Within r2SCAN meta-GGA, vanadium diffusing by the vacancy mechanism in Ni2Al3 (space group P-3m1) (substitutional on the Al site, paired with V_Al) is found to have a QTAIM (Bader) net atomic charge of V at the saddle point of 1.03 e, a local magnetic moment on V in the transition state of 1.26 μ_B, a transition-state relaxation volume of -2.3 Å^3, a d_min(V-Ni) at the TS of 2.38 Å and a d_min(V-Al) at the TS of 2.76 Å.
A Se_{O} center in normal spinel MgAl2O4 (atoms exchanged with reservoirs of the pure elements) was studied in r²SCAN with HSE06 band edges (remark: not checked against measurements), where its defect formation energy E^f for a mid-gap Fermi level equals 6.98 eV and its most stable charge state with the Fermi level at midgap equals 0.00 e.
the pre-reaction complex of the gas-phase ligand exchange ReCl5 + Zn(C2H5)2 → Re(C2H5)Cl4 + Zn(C2H5)Cl (triplet spin state) was studied in ωB97X-D3(BJ), where its Zn–Cl distance (bond formed in the reaction) equals 2.92 Å and its Zn-Cl MBO (bond formed on reaction) equals 0.09.
The band of the Ge-H stretch of GeH bonded to three Ge (one mode per cell) beside the reacting site before the step SiH4(g) → SiH3* + H* (at two bonded surface atoms (bare Ge and bare Ge)) on Ge(110) surface with all other sites capped by H (cell covering 1.4 square nanometres) was studied in GGA-PBEsol, where its ω_harm equals 1958 1/cm.
Within r2SCAN meta-GGA, cleavage on the (110) plane of SnO2 (space group P42/mnm) (rutile-type structure, cut between atomic planes 0.75 Å apart, with O outermost on both sides) is found to have a cleavage stress σ at an opening of 1.4 Å (unrelaxed) of 10.2 GPa, a cleavage stress σ at an opening of 1.9 Å (unrelaxed) of 4.96 GPa, a cleavage stress σ at an opening of 2.6 Å (unrelaxed) of 1.97 GPa and a cleavage stress σ at an opening of 3.6 Å (unrelaxed) of 0.49 GPa.
Within rev-vdW-DF2, Nb substituting for one Ni atom at a depth of 3.3 Å in Ni/Si-terminated NiSi(010) (axis convention b < a < c) is found to have a signed vertical distance of Nb above the clean slab's top atoms of -3.18 Å, an off-center displacement of Nb of 0.31 Å, a Nb–Si NN distance of 2.45 Å, a Nb–Ni NN distance of 2.68 Å, a net Bader charge of Nb of 0.77 e and a maximum relaxation distance of any host atom of 0.38 Å.
Within HSE06 hybrid DFT, an As vacancy with added O near the Al2O3/As-terminated In0.5Ga0.5As(001) interface (1.1 Å below the upper Al2O3/As-terminated In0.5Ga0.5As(001) interface (interface 1), in the In0.5Ga0.5As) (remark: one site in one model; this method missed its lab check) is found to have an isotropic Ga-69 hyperfine coupling constant of the atom with the largest spin density, charge state 0 of 2019.9 MHz.
(Mg, Sn)-codoped w-GaN with Mg on 16.7% and Sn on 16.7% of cation sites (fully relaxed, single Ga32Mg8Sn8N48 SQS) was studied in r²SCAN+rVV10 (remark: not checked against measurements), where its a-axis length equals 3.259 Å and its unit-cell parameter c equals 5.271 Å.
The reaction S-S + NH3 → S-NH2 + H-S of one molecule with one S-S bond in a-GeS2 (at a representative 2.06 Å bond whose attacked S binds 1 S and 1 Ge and whose leaving S binds 1 S and 1 Ge at 94° to the bond) was studied in r²SCAN+rVV10 (remark: barely checked against measurements; a learned potential made the glass; other bonds change too; probably about 0.2 eV too low, to judge by coupled cluster on molecules; the highest of 2 saddles; includes the molecule's move from another atom, where it may react more easily), where its ΔE‡ relative to the molecule's lowest minimum beside the bond equals 2.14 eV.
Within rev-vdW-DF2, the band of the antisymmetric deformation of CH3 bonded to Si (2 modes per cell) at the reacting site before the step F* + SiMe3* → SiMe3F (earlier: SiMe3F dissociates at its bond to F) on clean Mo(110) (cell covering 1.1 square nanometres) (remark: not checked against measurements) is found to have an integrated IR absorption intensity per cell, polarised along the surface normal of 0.6 km/mol.
An O atom (bonded to 2 Ga and 2 Zn; to 1 Ga and 2 Zn without the defect; 3.17 Å from the defect) at an O vacancy holding one H (charge -1; as H on metal; the missing O was bonded to 2 In and 2 Zn; nearest metals In at 1.7 Å, Zn at 1.9 Å, In at 2.1 Å, Zn at 2.4 Å and Ga at 3.4 Å) in a-InGaZnO4 model prepared by cooling at 3 K/ps was studied in LAK on r²SCAN geometries (remark: such values missed their lab check; a learned potential made the glass; it may ionize in a larger cell; metals trap two of the electrons, and in HSE06 such forms are almost never as stable as charge +1), where its NQCC C_Q for ¹⁷O equals 1.84 MHz.
Within HSE06 hybrid DFT, the F_{O}–O_{N} center in sinoite (Si2N2O) (charge +1, spin 1/2, about C1 symmetry, nucleus: O with 2 Si at 1.60 to 1.64 Å, 3.51 Å from the atom with the most spin) (remark: this charge is never the stable one) is found to have a ¹⁷O Fermi contact term of -2.78 MHz, a uniaxial hyperfine constant b of the oxygen-17 nucleus (A∥ = a + 2b) of -1.63 MHz, a C_Q(¹⁷O) of -5.63 MHz, an EFG asymmetry (V_xx − V_yy)/V_zz of 0.10, a local spin population from Voronoi analysis of 0.019 electrons and a local p-channel spin population (PAW-sphere projection) of 0.006 electrons.
Within RPBE//rev-vdW-DF2, the reaction SiI* + H* → HI* + Si* on Si-terminated NiSi2(111) precovered with 15.6 Si per nm² (1.15 nm² of surface per periodic cell) (remark: not checked against measurements; the surface itself rearranges; an adsorbed state may be short-lived) is found to have a ΔE_rxn (species adsorbed separately) of 1.28 eV.
The 13 non-hydroxyl O atoms (those within 4 Å of the defect) at interstitial H (charge +1; as a hydroxyl; nearest metals Ga at 2.3 Å, In at 2.8 Å, Ga at 3.0 Å, Zn at 3.1 Å and Ga at 3.2 Å) in amorphous In-Ga-Zn-O (In:Ga:Zn = 1:4:1) was studied in r2SCAN meta-GGA (remark: not checked against measurements; a learned potential made the glass; includes a lasting rearrangement of the glass; without the cell's charged background, about 0.2 eV higher per unit of positive charge), where its average initial-state O 1s core-level binding energy shift relative to the same atoms in the defect-free structure equals 0.02 eV.
The Ca_{Ga}–V_{Ga} center in beta-Ga2O3 (space group C2/m) (first Ga site 4-coordinate by O, mean 1.84 Å, second Ga site 4-coordinate by O, mean 1.84 Å, spin-only moments 4 μB (charge +2) and 3 μB (charge +1), charge +1 in a higher-lying local minimum) was studied in r2SCAN meta-GGA (remark: it has rearranged away from the named sites; one charge is never the lowest (negative U); the same atoms are lower as another defect; the spin is unsure; one charge would lose its carrier to a band; the host also self-traps holes; such energies were too low in their lab check), where its vertical photoionization energy for hole emission from charge state +2 equals 0.77 eV.
An N atom (bonded to 2 C and Hf; N-C 1.45 to 1.46 Å, N-Hf 2.06 Å) of intact adsorbed Hf(NEtMe)4 on bare Cu(111) (coverage 0.67 per nm²) was studied in RPBE ΔSCF on r²SCAN+rVV10 geometries (remark: its lab check passed, but had no case like this; the hole is probably overscreened in this small cell; a charge-transfer final state, so the main line may lie higher), where its binding energy of the N 1s photoemission line (zero at the Fermi level, calibrated using one measured line) equals 397.96 eV.